Computed values

With r2SCAN+rVV10 shifted to the HSE06 gap, we obtain for beta-cesium tin bromide an ordinary refractive index at 589 nm of 2.58 and an index of refraction for c-polarized light (589 nm) of 2.68.

Calculations on Zr4Ga2S (C2/m) with r2SCAN meta-GGA yield an incompressibility of 123 GPa.

With r2SCAN meta-GGA, we obtain for tetragonal La<sub>5</sub>CS<sub>4</sub> (I4/m) a La 5d partial density of states at the Fermi level per eV per La atom of 0.61, a La 4f partial density of states at the Fermi level per eV per La atom of 0.12, a C 2p partial density of states at the Fermi level per eV per C atom of 0.12 and a S 3p partial density of states at the Fermi level per eV per S atom of 0.052.

Calculations on Hf3TiZn8 (P3m1) with r2SCAN meta-GGA yield a ρλ along the worst axis of 58.7 ×10⁻¹⁶ Ω m².